DFT results

At the HSE06 on r²SCAN geometries level, cleavage fracture on (111) planes in CdS (cadmium sulfide) [F-43m, cubic] (stepped cleavage, 8.31 × 8.31 Å surface cell, γ = 60°) (remark: not checked against measurements; may depend on the slab's thickness) shows a work of cleavage into two relaxed surfaces with the energetically most favourable structure found at the r2SCAN level of 1.123 J m-2.
According to PW6B95-D3(BJ)//ωB97X-D3(BJ), the entrance-channel complex of the protolysis Ti(CH3)Cl3(g) + (CH3)2NNH2(g) → Ti(CH3N(CH3)NH)Cl3(g) + CH4(g) (spin singlet) (remark: not checked against measurements) has a H − H(separated reactants) at 298 K of -65.2 kJ/mol.
At the ωB97M-V//ωB97X-D3(BJ) level, gaseous VCl2(NiPr2) (name: dichloro(diisopropylamido)vanadium) (remark: not checked against measurements; a ground state's spin is unsure) shows a first adiabatic ionization energy (cation relaxes to a rearranged structure) of 7.89 eV.
According to RPBE//rev-vdW-DF2, atomic H adsorbed on Ru(0001) precovered with 11.8 F per nm² (1.02 nm² cell) (remark: the same calculation in rev-vdW-DF2 missed its lab check on clean surfaces) has an E_form (ref. H2(g)) of 0.02 eV and an adsorption energy difference from the bare surface (positive if weaker) of 0.49 eV.
At the r²SCAN with HSE06 band edges level, a Fe interstitial defect (Fe_{i}) in ferroelectric LiNbO3 [R3c, rhombohedral] (at the chemical-potential limit giving the lowest formation energy, Δμ(Fe) = 0 eV (elemental reference)) (remark: a lower state may be missing; not checked against measurements) shows an E_f(q = +4, E_F = E_VBM) of -10.73 eV, an E_f(q = 0, E_F = E_VBM) of 2.93 eV and an E_f(q = -2, E_F = E_VBM) of 12.38 eV.
At the HSE06 ΔSCF on r²SCAN+rVV10 geometries level, a surface Ti atom (bonded to 4 O and Cl, and to F of the adsorbate; 2.6 Å below the adsorbate-free surface's top heavy atom) beside reacted F2 (split into 2 × F (on Ti)) on chlorinated rutile TiO2(110), with 2.6 terminal Cl and 2.6 bridging Cl per nm² (adsorbed at an areal density of 0.87/nm²) (remark: its lab check passed, but had no case like this; its calibration, in a metal, may not carry over; other products may be lower; less sure, as electrons probably drifted into a level that the hole pulls down; less sure for a transition metal in a compound) shows a Ti 2p3/2 core ionization energy (relative to the vacuum level of the surface with no adsorbate, calibrated using one experimental peak) of 464.69 eV.
At the optB88-vdW on rev-vdW-DF2 geometries level, an ordered monolayer of the carboxylic acid C11H5F17O2 (R-COOH → RCOO* + ½ H2, R = 1H,1H,2H,2H-perfluorodecyl) on Ti(0001) (clean surface) (surface density 2.25 molecules per nm², 1 in each cell) (remark: not checked against measurements; r2SCAN+rVV10's magnetism here may be an artefact; a carboxylate has bent over, and binds through its carbon too; without spin, though the layer may be magnetic) shows a ΔE_rxn per molecule (vs uncoated surface + gas, negative if favourable) of -6.19 eV.
At the PBEsol ΔSCF on r²SCAN+rVV10 geometries level, an O atom (in C2H6GaO; bonded to H and Ga, and to Hf of the surface) of the adsorbed product of the step O-GaEt2* + H2O → O-GaEt(OH)* + C2H6 (earlier: GaEt3 binds at O-H and loses Et as C2H6) on hydroxylated monoclinic HfO2(-111), with 2.3 terminal OH and 2.3 bridging OH per nm² (coverage 0.76 per nm²) (remark: not checked against measurements; the product may have lower forms) shows an O 1s core-level shift with respect to O bound to 2 H atoms in gaseous H2O of -2.72 eV.
At the r²SCAN+rVV10//rev-vdW-DF2 level, the decomposition of surface-bound MoBr4 to surface-bound MoBr3 and Br on Mo(110) with 14.3 coadsorbed Al atoms per nm² (slab cell with a surface area of 1.12 nm²) (remark: the same calculation in rev-vdW-DF2 missed its lab check on clean surfaces' barriers; it may split as it lands) shows an activation energy from the adsorbed reactant of 0.27 eV.
At the HSE06 + one-dimensional multiphonon theory level, a pair made of substitutional N and substitutional C (NGe–CGe) in Ge (net spin moment: 1 μB for charge -2, 0 μB for charge -3) (remark: it has rearranged away from the named sites; one charge is never the lowest (negative U); depends on the cell's size; such values missed their lab check badly, and real capture can be far faster) shows an electron capture cross section by direct multiphonon emission at 300 K for the defect in charge state -2 of 1.6e-16 cm², an electron capture cross section by direct multiphonon emission at 150 K for the defect in charge state -2 of 6.8e-17 cm², an electron capture cross section by direct multiphonon emission at 450 K for the defect in charge state -2 of 2e-16 cm², a C_n (300 K, direct multiphonon capture, defect charge q = -2 before capture) of 4e-09 cm³/s and a thermal activation energy of σ_n near 300 K, electron capture at q = -2 of 0.02 eV.
At the ωB97M-V//ωB97X-D3(BJ) level, the gas-phase ligand exchange MoO2(acac)2 + Al(CH3)2Cl → MoO2(acac)Cl + Al(acac)(CH3)2 (acac: acetylacetonate) (remark: not checked against measurements) shows a ΔH of reaction at 298 K of -76.7 kJ/mol, a Gibbs free energy of reaction at 100 °C and 1 bar of -78.9 kJ/mol, a Gibbs free energy of reaction at 200 °C and 1 bar of -79.8 kJ/mol, a Gibbs free energy of reaction at 300 °C and 1 bar of -80.8 kJ/mol and a Gibbs free energy of reaction at 400 °C and 1 bar of -81.8 kJ/mol.
At the LC-ωPBE level, a Ge dangling bond (backed by three Si) near the interface of SiO2 on relaxed Si0.75Ge0.25(001) (0.5 Å into the Si0.75Ge0.25 from interface 2, total charge 0, reaction: Ge• + H2O → Ge-OH + H) (remark: one path at one site in one model; the released atom ends up bonded, not free; an end point may not be fully relaxed; not checked against measurements) shows a relative energy of the transition state (zero: separated neutral dangling bond and H2O gas molecule) of 1.24 eV and a formation energy of the final state from the neutral dangling bond and gas-phase H2O of 0.33 eV.
At the RPBE//rev-vdW-DF2 level, the reaction TaCp2* + H* → Ta(Cp)* + CpH* on Si-terminated TaSi2(10-12) (remark: this method puts whole depositions too far uphill) shows an energy change of the surface reaction, each species adsorbed on its own of -1.37 eV.
At the r²SCAN level, an excess Rh atom in non-crystalline La2O3 (q = +2 e, Fermi level in mid-gap, arithmetic mean over the global-minimum sites of the cells) (remark: not checked against measurements; a learned potential made the glass; the glass settled further in some cells) shows a solution energy referenced to bulk Rh of 1.60 eV and a solution energy relative to an isolated Rh atom of -3.80 eV.
At the PBEsol level, SiC [P6_3mc, hexagonal] (6H structure, tensile strain applied along [10-10], other strain components free to relax) shows a Cauchy stress at 1% tensile strain of 4.57 GPa, a Cauchy stress at 2.5% tensile strain of 11.3 GPa, a Cauchy stress at 5% tensile strain of 21.6 GPa, a Cauchy stress at 7.5% tensile strain of 31.0 GPa, a Cauchy stress at 10% tensile strain of 39.0 GPa and a Cauchy stress at 12.5% tensile strain of 45.6 GPa.
According to r²SCAN on r²SCAN+rVV10 geometries, a Ti atom (in C6H18N3Ti; bonded to 3 N, and to O of the surface) of the adsorbed product of the step O-H* + Ti(NMe2)4 → O-Ti(NMe2)3* + HNMe2 on hydroxylated bixbyite In2O3(111), with 3.4 bridging OH per nm² (coverage 0.56 per nm²) (remark: the product may have lower forms) has a Bader atomic charge q(Ti) in the electronic ground state of 2.07 e, a q_Bader(Ti) with the core hole (hole charge included) of 1.81 e and an adsorbate Bader electron gain in the core-hole state (overstates charge transfer) of 0.47.
At the ωB97M-V//ωB97X-D3(BJ) level, gaseous YPhCl (name: chloro(phenyl)yttrium) (remark: not checked against measurements) shows an adiabatic ionization potential of 5.78 eV.
According to HSE06, a pair made of substitutional Mg on the B site and substitutional C on the B site (MgB–CB) in hexagonal BN (at the measured lattice, charge +1, spin 1/2, about C1 symmetry, nucleus: N with 2 B at 1.40 to 1.41 Å and 1 Mg at 1.94 Å, 2.66 Å from the atom with the most spin) has a PAW-sphere p spin population of the atom of 0.189 electrons.
According to HSE06 on r²SCAN geometries, an O atom (bonded to 2 In and 1 Ga; 3.36 Å from the defect) at an O vacancy (charge 0; the missing O was bonded to 3 In and 1 Ga; nearest metals In at 1.7 Å, Ga at 2.1 Å, In at 2.3 Å, In at 2.4 Å and Ga at 3.0 Å) in amorphous In-Ga oxide (In:Ga = 1:2) (remark: such values missed their lab check; a learned potential made the glass) has a ¹⁷O QCC (C_Q) of 3.54 MHz.
At the rev-vdW-DF2//r²SCAN+rVV10 level, the etch step (*N)2(*NH)SiH + HF(g) + NH3(g) → (*N)2(*NH)SiF + H2(g) + NH3(g) (HF replacing H, with NH3 as the proton's relay) on β-Si3N4(0001) with 6.0 Si-H and 6.0 NH per 100 Å² (A_cell = 1.50 nm²) (remark: not checked against measurements) shows an E_coads (both molecules before reaction, negative when bound) of -1.12 eV, a ΔE (separated reactants → separated products) of -1.49 eV, a relative energy of the adsorbed product state (separated reactants = 0) of -1.83 eV and a combined desorption energy of the two volatile products of 0.34 eV.
According to r²SCAN+rVV10, a single C adatom on Zn(0001) (remark: this method missed its lab check on barriers; the adatom is partly embedded, or the surface buckles under it) has a hopping diffusion barrier E_hop along the lowest-barrier direction of 0.442 eV.
According to HSE06+rVV10 on r²SCAN+rVV10 geometries, Y (single atom) / free-standing pristine 1L InSe (remark: the same calculation in r2SCAN+rVV10 missed its lab check; a lower state that displaces an atom of the sheet isn't counted) has a binding energy at the most stable site, relative to the free atom (positive = bound) of 3.47 eV.
According to HSE06, Al on Ga's site next to Fe on Ga's site in β-Ga2O3 [C2/m] (charge +1, spin 2, on the Ga site with 6 O at a mean 2.00 Å and the Ga site with 6 O at a mean 2.00 Å, about C1 symmetry, nucleus: Ga with 4 O at 1.82 to 1.90 Å, 3.29 Å from the atom with the most spin) (remark: the ground state is unsure; the isotropic part lacks core polarization) has a ⁶⁹Ga principal hyperfine coupling constant (smallest in magnitude) of 6.89 MHz, a gallium-69 hyperfine parameter along the principal axis of second-strongest coupling of 7.09 MHz and a gallium-69 hyperfine parameter along the principal axis of strongest coupling of 9.48 MHz.
At the PBE0-D3(BJ)//ωB97X-D3(BJ) level, the gas-phase protolysis MnCp2 + CH3C(O)OH → Mn(CH3C(O)O)Cp + CpH (remark: the same calculation in ωB97M-V missed its lab check on activation energies; a ground state's spin is unsure) shows an activation enthalpy at 298 K (from separated reactants, sextet path) of -17.4 kJ/mol.
At the r²SCAN on r²SCAN+rVV10 geometries level, a Cl atom (bonded to Mo) of intact adsorbed MoOCl4 on bare, unpassivated (100) TiN (adsorbed at an areal density of 0.86/nm²) (remark: partly dissociated, with a bond stretched by over 18%; may be in another magnetic state; a charge-transfer final state, so the main line may lie higher; may include a change of magnetic state) shows a q_Bader(Cl) with the core hole (hole charge included) of 0.03 e and an adsorbate Bader electron gain in the core-hole state (overstates charge transfer) of 0.83.
At the r²SCAN on PBEsol geometries level, random substitution of aluminum by silicon in intermetallic Al3Sc [Pm-3m, cubic] (Al-site fraction 16%, overall site fraction 12.0/100) shows a Fermi-level DOS per atom of 0.33 states/(eV atom).
At the r²SCAN molecular dynamics level, a primary S recoil in WS2 (tungsten sulfide) (2H polytype, 3 W bonds, 150-atom cell, 0 K, lattice relaxed with r2SCAN+rVV10, recoil direction [-1 0.24 0.76 0.03], 38° from a bond, straight path passing 0.9 Å from the S atom 3.0 Å ahead) shows a maximum displacement of the primary knock-on atom after a recoil of 6.91 eV of 1.10 angstrom, a maximum displacement of the primary knock-on atom after a recoil of 9.95 eV of 1.93 angstrom, a maximum displacement of the primary knock-on atom after a recoil of 11.9 eV of 2.47 angstrom, a maximum displacement of the primary knock-on atom after a recoil of 14.3 eV of 3.13 angstrom, a maximum displacement of the primary knock-on atom after a recoil of 17.2 eV of 3.59 angstrom and a maximum displacement of the primary knock-on atom after a recoil of 18.8 eV of 3.81 angstrom.
At the r²SCAN+rVV10 level, zinc blende BeO doped with 25% Zn on the cation sites (unstressed, disorder represented by a single Be36Zn12O48 quasirandom cell) shows a mean Bader net atomic charge on beryllium of 1.76 e, a mean Bader net atomic charge on zinc of 1.27 e and a mean Bader net atomic charge on oxygen of -1.64 e.
At the DD-RSH-CAM level, Ru on Sb's site in stibnite Sb2S3 [Pnma] (on the 4c site with 5 S neighbours at a mean 2.70 Å) (remark: this charge state isn't settled) shows a Ru–S nearest-neighbour bond length for charge -1 of 2.26 angstrom, a displacement of Ru from the lattice site in charge state -1 of 0.30 angstrom, a Ru–S nearest-neighbour bond length for charge -3 of 2.33 angstrom and a displacement of Ru from the lattice site in charge state -3 of 0.36 angstrom.
At the PBE0-D3(BJ)/SMD//B3LYP-D4 with no outer waters level, the aqueous conversion of [Mn(C3H4N2)2(H2O)4]²⁺ (octahedral, sextet, ligand bound by 2 ring N, protonated at ring N ×2) to [Mn(C3H4N2)2(H2O)3]²⁺ (trigonal bipyramidal, sextet, ligand bound by 2 ring N, protonated at ring N ×2) (balanced by liquid water; ligand, in any protonation state: imidazole) (remark: not checked against measurements) shows a standard Gibbs energy change (ΔG°, 25 °C) of 2.7 kJ/mol.
According to r²SCAN, an Zr atom occupying an Ru site in amorphous Ru37Ta37N26 (averaged over the different sites) (remark: not checked against measurements; a learned potential made the glass; only 2 sites gave a value) has a substitution energy with bulk Zr and bulk Ru as reference states of -0.31 eV.
According to r²SCAN, wurtzite GaN with Mg on 12.5% of the cation sites and W on 4.17% of the cation sites (stress-free, one quasi-random Ga40Mg6W2N48 cell, single domain) (remark: the same calculation in r2SCAN+rVV10 missed its lab check) has a 33 component of the piezoelectric strain tensor d of 3.7 pm/V, a 31 component of the piezoelectric strain tensor d of -1.7 pm/V, a 15 component of the piezoelectric strain tensor d of -2.7 pm/V and an effective piezoelectric coefficient d33,f of a clamped film along c of 2.73 pm/V.